DFT (r2SCAN) gives N segregated at the Σ9 (114)[1-10] symmetric tilt grain boundary in fcc Ir (most stable site, one solute atom per 1.25 nm²) a nearest Ir neighbour distance from the N solute of 2.02 Å, a Q<sub>Bader</sub>(N solute) of -0.94 e and a Voronoi polyhedral volume of the N solute atom of 10.8 Å³.